Simulation summary

RPBE//r2SCAN+rVV10 gives the reaction 1/2 H2(g) → H(surface) on H-adsorbed AlN(101̄0) (θ = 6.5 H/nm², initially adsorbate-free surface) (0.93 nm^2 surface supercell) (remark: not checked against measurements) an average reaction energy from zero to this coverage of -0.72 eV and a mean energy change of the reaction on going from 4.3 nm⁻² to this coverage of -0.60 eV.

r2SCAN+rVV10 predicts that the reaction O(surface) + 1/2 S2(g) → S(surface) + 1/2 O2(g) on clean amorphous HfO₂ surface after O-to-S exchange at 7.5 sites per nm² (1.20 nm^2 surface supercell) (remark: not checked against measurements; a rebuilt layer, which a real surface needn't reach; one patch of a glass that a learned potential made; the slab may be too thin) has an average reaction energy from zero to this coverage of 2.05 eV.

RPBE//r2SCAN+rVV10 predicts that the reaction NH2(surface) + HBr(g) → Br(surface) + NH3(g) on rearranged NH₂- and NH-terminated amorphous Si₃N₄ surface in which 1.7 NH₂ groups per nm² have been replaced by bromine (1.16 nm^2 surface supercell) (remark: not checked against measurements; its edge-sharing tetrahedra may be unusually reactive; one patch of a glass that a learned potential made) has an average reaction energy from zero to this coverage of -0.41 eV and a mean energy change of the reaction on going from 0.9 nm⁻² to this coverage of -0.36 eV.

rev-vdW-DF2//r2SCAN+rVV10 predicts that the reaction F(g) → F(surface) on F adsorbed on clean Si(100)-p(2×2) with tilted dimers, 3.4 atoms/nm² (1.18 nm^2 surface supercell) (remark: r2SCAN+rVV10 missed its lab check on metals) has an average reaction energy from zero to this coverage of -5.77 eV.

r2SCAN+rVV10 predicts that the reaction 1/2 F2(g) → F(surface) on F-covered Mo(100) at a coverage of 1.3 F atoms/nm², starting from the clean surface (0.79 nm^2 surface supercell) (remark: this method missed its lab check; a rebuilt layer, which a real surface needn't reach; r2SCAN+rVV10's magnetism here may be an artefact) has an average reaction energy from zero to this coverage of -4.61 eV.

HSE06//r2SCAN+rVV10 predicts that the reaction O(surface) + F2(g) → 2 F(surface) + 1/2 O2(g) on initially bare anatase TiO2(101), after replacing 7.8 O per nm² by 2 F each (1.16 nm² cell) (remark: not checked against measurements; a rebuilt layer, which a real surface needn't reach) has an average reaction energy from zero to this coverage of -4.29 eV.

RPBE//r2SCAN+rVV10 gives the reaction HBr(g) → Br(surface) + 1/2 H2(g) on Br-covered Ru(0001) at a coverage of 11.9 Br atoms/nm², starting from the clean surface (0.76 nm^2 surface supercell) (remark: r2SCAN+rVV10 missed its lab check; a rebuilt layer, which a real surface needn't reach) an average reaction energy from zero to this coverage of -0.41 eV.

RPBE//r2SCAN+rVV10 gives the reaction 1/2 O2(g) → O(surface) on O-covered Cu(111) at a coverage of 18.2 O atoms/nm², starting from the clean surface (0.66 nm^2 surface supercell) (remark: r2SCAN+rVV10 missed its lab check; a rebuilt layer, which a real surface needn't reach; r2SCAN+rVV10's magnetism here may be an artefact) an average reaction energy from zero to this coverage of -0.89 eV and a mean energy change of the reaction on going from 13.7 nm⁻² to this coverage of -0.61 eV.

r2SCAN+rVV10 predicts that the reaction 1/2 I2(g) → I(surface) on I-covered Al(111) at a coverage of 4.8 I atoms/nm², starting from the clean surface (0.83 nm^2 surface supercell) (remark: this method missed its lab check) has an average reaction energy from zero to this coverage of -1.46 eV and a mean energy change of the reaction on going from 3.6 nm⁻² to this coverage of -1.42 eV.

HSE06//r2SCAN+rVV10 gives the reaction HF(g) → F(surface) + 1/2 H2(g) on initially bare diamond(100), with symmetric dimers (2×1), after adsorbing 15.8 F per nm² (1.01 nm² cell) (remark: r2SCAN+rVV10 missed its lab check on metals; r2SCAN+rVV10's magnetism here may be an artefact) an average reaction energy from zero to this coverage of -0.81 eV.

HSE06//r2SCAN+rVV10 gives the reaction F(g) → F(surface) on initially bare Ge(100), with buckled dimers (p(2×2)), after adsorbing 1.6 F per nm² (1.28 nm² cell) (remark: r2SCAN+rVV10 missed its lab check on metals) an average reaction energy from zero to this coverage of -4.48 eV.

RPBE//r2SCAN+rVV10 gives the reaction HCl(g) → HCl(surface, split or whole) on α-Al₂O₃(0001) (initially bare) at a coverage of 10.2 HCl/nm² (1.37 nm^2 surface supercell) (remark: not checked against measurements; a rebuilt layer, which a real surface needn't reach) an average reaction energy from zero to this coverage of -0.79 eV and a mean energy change of the reaction on going from 7.3 nm⁻² to this coverage of 0.10 eV.

HSE06//r2SCAN+rVV10 predicts that the reaction O(surface) + 2 HF(g) → 2 F(surface) + H2O(g) on rearranged form of fluorinated β-Ga2O3(010), with terminal F and bridging F, after replacing 4.4 O per nm² by 2 F each (1.37 nm^2 surface supercell) (remark: not checked against measurements; a rebuilt layer, which a real surface needn't reach) has an average reaction energy from zero to this coverage of -0.78 eV and a mean energy change of the reaction on going from 2.9 nm⁻² to this coverage of -0.65 eV.

r2SCAN+rVV10 predicts that the reaction O(surface) + 2 HCl(g) → 2 Cl(surface) + H2O(g) on initially clean (100) surface of MgO after 5.7 O per nm² have each been replaced by 2 Cl (1.41 nm^2 surface supercell) (remark: not checked against measurements; a rebuilt layer, which a real surface needn't reach) has an average reaction energy from zero to this coverage of -1.10 eV and a mean energy change of the reaction on going from 2.8 nm⁻² to this coverage of -0.99 eV.

RPBE//r2SCAN+rVV10 predicts that the reaction 1/2 H2(g) → H(surface) on H-covered W(110) at a coverage of 4.7 H atoms/nm², starting from the clean surface (0.85 nm^2 surface supercell) (remark: r2SCAN+rVV10 missed its lab check) has an average reaction energy from zero to this coverage of -0.61 eV and a mean energy change of the reaction on going from 3.5 nm⁻² to this coverage of -0.58 eV.

rev-vdW-DF2//r2SCAN+rVV10 predicts that the reaction H(g) → H(surface) on H-covered Ir(111) at a coverage of 7.9 H atoms/nm², starting from the clean surface (0.76 nm^2 surface supercell) (remark: r2SCAN+rVV10 missed its lab check) has an average reaction energy from zero to this coverage of -2.88 eV.

HSE06//r2SCAN+rVV10 predicts that the reaction OH(surface) + HCl(g) → Cl(surface) + H2O(g) on hydroxylated wurtzite ZnO(0001), with 5.6 bridging OH per nm², after replacing 1.8 OH per nm² by Cl (1.08 nm² cell) (remark: not checked against measurements; a rebuilt layer, which a real surface needn't reach; the polar slab has an unscreened field) has an average reaction energy from zero to this coverage of -1.18 eV and a mean energy change of the reaction on going from 0.9 nm⁻² to this coverage of -1.13 eV.

rev-vdW-DF2//r2SCAN+rVV10 predicts that the reaction HCl(g) → HCl(surface, split or whole) on rearranged form of amorphous SiO2 with free OH, after adsorbing 4.1 HCl per nm² (1.45 nm² cell) (remark: not checked against measurements; a rebuilt layer, which a real surface needn't reach; its edge-sharing tetrahedra may be unusually reactive; one patch of a glass that a learned potential made) has an average reaction energy from zero to this coverage of -0.80 eV and a mean energy change of the reaction on going from 2.8 nm⁻² to this coverage of -0.44 eV.

rev-vdW-DF2//r2SCAN+rVV10 predicts that the reaction N(surface) + 3/2 Cl2(g) → 3 Cl(surface) + 1/2 N2(g) on initially bare TiN(111), ending in Ti, after replacing 3.2 N per nm² by 3 Cl each (0.93 nm^2 surface supercell) (remark: not checked against measurements; its electronic state is in doubt; r2SCAN+rVV10's magnetism here may be an artefact) has an average reaction energy from zero to this coverage of -7.38 eV.

HSE06//r2SCAN+rVV10 gives the reaction 1/2 F2(g) → F(surface) on monolayer MoS₂ + 5.7 F/nm² adsorbed (1.40 nm^2 surface supercell) (remark: not checked against measurements; a rebuilt layer, which a real surface needn't reach) an average reaction energy from zero to this coverage of -1.61 eV and a mean energy change of the reaction on going from 2.9 nm⁻² to this coverage of -2.25 eV.

(RPA+rSE)@PBEsol//r2SCAN+rVV10 predicts that the reaction 1/2 F2(g) → F(surface) on initially bare Si0.5Ge0.5(100), with buckled dimers (p(2×2)), after adsorbing 6.5 F per nm² (1.23 nm^2 surface supercell) (remark: r2SCAN+rVV10 missed its lab check on metals; a rebuilt layer, which a real surface needn't reach; one random arrangement of the alloy) has an average reaction energy from zero to this coverage of -4.42 eV.